Computed values

With HSE06, we obtain for Pd_Ru⁰ in RuPt₄Pd₃ (space group I4/mmm) (32-atom supercell, referenced to the pure elements) (remark: doubtful: it includes the strain energy of another functional's geometry) a formation energy of -0.49 eV.

With r2SCAN, we obtain for the (11-20) surface of BaCaS2 (space group P63/mmc) (4.2 Å film) an electron affinity χ of 1.32 eV.

With MS0, we obtain for Sc2Zr2Fe2SiGe3 (space group Cm) (remark: doubtful: it includes the strain energy of another functional's geometry) an E_f of -0.71 eV/atom.

Calculations on Sr₂IrCdIn (space group Cm) with r2SCAN yield an E_f of -0.39 eV/atom.

With r2SCAN0, we obtain for a neutral vanadium antisite on the Ac site in AcZn₂VN₄ (space group I4̄2m) (supercell of 32 atoms) a theoretical largest energy gap near the Fermi level of 3.261 eV, a theoretical energy separation between the highest filled and lowest empty states of 3.261 eV, a net spin magnetisation per cell of 2 Bohr magnetons and a largest local magnetic moment (spin contribution) of 1.578 Bohr magnetons.

Calculations on P_N in ZnGaNO (space group Pca2₁) (1/8 substitution) with r2SCAN+rVV10 yield a substitution energy of 1.80 eV.

Calculations on a (11-20) film of Ca₂SF₂ (~10 Å thick, indexed on the ordered crystal's axes, outermost Ca replaced by Pb) with PBEsol yield a mean distance to the closest neighbouring atom of 2.374 angstrom, a thickness between the outermost atoms of 8.014 angstrom and a distance from a substituted site to the nearest host atom in the film of 2.371 angstrom.

With r2SCAN+SOC, we obtain for Va_In⁰ (4-fold site) in ordered In₁.₅Ga₁.₅S₄ (space group Imm2) (supercell of 28 atoms) a DOS within ~0.4 eV of E_F of 0.108 states/eV per atom.

With HSE12s, we obtain for the (110) surface of C49 TiSi2 (space group Cmcm) (13.6 Å film) a theoretical energy band gap of 0.00 eV. Experimentally, bulk TiSi2 (C49, Cmcm) has a band gap of 0 eV (metallic, no gap).

Calculations on Se_N in ordered Hf₀.₅Ti₀.₅N (space group R3̄m) (1/14 substitution) with r2SCAN (remark: doubtful) yield a substitution energy of 4.58 eV.

Calculations on MgSc₂Ge₂ (100) (space group P4/mbm) (film thickness 13.9 Å) with r2SCAN+D3(BJ)-ATM yield a DOS within ~0.2 eV of E_F of 0.351 states/eV per atom.

With HSE06, we obtain for a (100) film of CuGa2AsTe2 (about 10 Å thick (on the ordered crystal's own axes), with Bi for the outermost As) (remark: doubtful) a theoretical min. direct gap of 0.362 eV.

With r2SCAN+rVV10, we obtain for 2H-BaNiO₃ (112̄0) (film thickness 11.2 Å) a theoretical energy band gap of 1.05 eV.

Calculations on InGaSe3 (space group Cc) with LDA (remark: doubtful: it includes the strain energy of another functional's geometry) yield an E_f of -0.50 eV/atom.

With OFR2, we obtain for a neutral Ru-on-Si antisite (site 3 of 3) in Ru3PtPd2Si3 (space group Pm) (36-atom cell, from the pure elements) (remark: doubtful: it includes the strain energy of another functional's geometry) a formation energy of 2.85 eV.

Calculations on Cu_Cd (site 4 of 5) in Cd₅ZnSTe₅ (space group P3m1) (1/15 substitution) with PBEsol yield a theoretical largest energy gap near the Fermi level of 0.397 eV and a theoretical energy separation between the highest filled and lowest empty states of 0.000 eV.

Calculations on As substituting for Se (site 2 of 2) in W2SSe2Te (space group P3m1) (1 in 8) with r2SCAN+D3(BJ) yield a substitution energy of 1.30 eV.

Calculations on a neutral vanadium antisite on the Ta site (site 2 of 2) in Ta₄VN₅ (space group P6̄m2) (40-atom supercell, referenced to the pure elements) with HSE06 (remark: doubtful: it includes the strain energy of another functional's geometry) yield a formation energy of 0.23 eV.

With HSE06, we obtain for Si substituting for Al in PtZn2Al (space group P63/mmc) (1 in 8) a DOS within ~0.4 eV of E_F of 0.168 states/eV per atom.

Calculations on Sb substituting for Ca in Ca2Al2O5 (space group Ima2) (1 in 8) with SevenNet-l3i5 (machine-learned potential) yield a substitution energy of 6.17 eV.

Calculations on Pb_Sn in Cu₂CdSnS₂Se₂ (space group C2) (1/4 substitution) with MACE-MPA-0 (machine-learned potential) yield a substitution energy of 0.73 eV.

With r2SCAN, we obtain for Nb₂Co₃Cu (space group R3̄m) (remark: doubtful: a missing or small moment may come from starting with too little spin, or none) a DOS within ~0.4 eV of E_F of 1.325 states/eV per atom.

Calculations on HfZrSnS₂Se₄ (space group Cm) with MACE-MPA-0+D3(BJ) (machine-learned potential) yield an E_f of -1.11 eV/atom.

With r2SCAN+SOC, we obtain for Hf₂ZrRu₃Ge₂Si (space group Amm2) (remark: doubtful: the cell and its end members may not have kept one structure) a mixing energy relative to Hf₃Ru₃Ge₂Si and Zr₃Ru₃Ge₂Si in the P6̄2m structure of 0.325 meV atom⁻¹.

With r2SCAN+SOC, we obtain for ZrSb (space group Cmcm) a DOS within ~0.4 eV of E_F of 0.573 states/eV per atom.

Calculations on La₃FeGa₃Ge₂ (space group P6̄2m) with PET-OMat-S (machine-learned potential) yield a softest optical mode frequency at q = 0 (negative if unstable) of 69.31 cm⁻¹.

With PBEsol, we obtain for SrPtPdO₆ (space group P312) an incompressibility of 97 GPa.

Calculations on As substituting for P in LaPt2SnP (space group Cmme) (1 in 6) with PBEsol (remark: doubtful: the average over energy may be far from the value at the Fermi level itself, and can even change the other way) yield a DOS within ~0.4 eV of E_F of 0.474 states/eV per atom.

Calculations on Cs2MgMnF6 (space group P4/mmm) with PBEsol yield an E_f of -2.88 eV/atom.

Calculations on Cs₂TiClBr₅ (100) (space group I4mm) (film thickness 7.5 Å) with PBEsol yield an electron affinity χ of 4.61 eV.

With HSE06, we obtain for P_S (next to 2 Hf and 1 Sb) in a sheet of HfSbS₄ (1/24 substitution) a DOS within ~0.4 eV of E_F of 0.177 states/eV per atom.

With PBEsol, we obtain for Ta4GaGeC2 (space group P-6m2) an incompressibility of 215 GPa.